Calculated properties

Crystal  Space group  Theory  Remark  Formation energy from the elements [eV/atom]
Ti₂GeN  #194  LAK  doubtful: it includes the strain energy of another functional's geometry  -1.15
CuInW₂O₈  #15  r²SCAN  doubtful: it includes the strain energy of another functional's geometry  -2.01
Sn₃Te₄  #166  HSE  doubtful: it includes the strain energy of another functional's geometry  -0.20
Ag2CuIn4  C2/m  PET-OMat-S (machine-learned potential)  -  -0.01
Mg₃ZnIn₂P₂N₈  #1  r²SCAN  -  -0.76
Sn₄GeTe₅  #166  PET-OMat-S (machine-learned potential)  -  -0.25
KTlPb₂Br₆  #146  HSE  -  -1.22
Sc₂SbSe  #166  GGA-PBEsol  -  -1.33